Simulation summary

| crystal | case | method | remark | result |
|---|---|---|---|---|
| monoclinic HfO₂(001) after amination, with bridge-bonded NH₂ at 3.8 nm⁻² and bridge-bonded OH at 3.8 nm⁻² | N atom (bonded to 2 C and Hf, and to Hf of the surface) of intact adsorbed Hf(NMe2)4, surface coverage 0.95 nm⁻² | PBEsol ΔSCF on r2SCAN+rVV10 geometries | its lab check passed, but had no case like this; the surface is metastable, as it has a lower form; at best metastable, as a reacted form is lower | N 1s binding energy (referenced to the vacuum level of the adsorbate-free surface, calibrated to one measured line) 401.97 eV |
| adsorbate-free β-Si₃N₄(0001) | N atom (in C10H29N5Ta; bonded to 2 C and Ta; N-C 1.45 to 1.46 Å, N-Ta 1.99 Å) of reacted Ta(NMe2)5 (split into C8H23N4Ta (on N and Si), H (on N) and C2H6N (on Si)), surface coverage 0.67 nm⁻² | HSE06 ΔSCF on r2SCAN+rVV10 geometries | its lab check passed, but had no case like this; the surface is metastable, as it has a lower form; other products may be lower | N 1s binding energy (referenced to the vacuum level of the adsorbate-free surface, calibrated to one measured line) 404.49 eV; nitrogen 1s core-electron binding energy shift (ΔCEBE) from the same level in the substrate 1.84 eV |